PBEsol predicts that HfO2 (polar orthorhombic, No. 29) doped with La and Ta on 12.5% and 12.5% of the cation sites respectively (fully relaxed (zero stress), one Hf24La4Ta4O64 SQS realization, single ferroelectric domain, Voigt axes 1 ∥ long lattice vector and 3 ∥ P counted from fluorite) (remark: not checked against measurements; the polar phase is strongly distorted) has a piezoelectric coefficient e33 of -2.41 C/m², a piezoelectric coefficient e31 of -2.43 C/m², a piezoelectric coefficient e32 of -1.72 C/m², a piezoelectric coefficient e15 of -0.42 C/m² and a piezoelectric coefficient e24 of 0.70 C/m².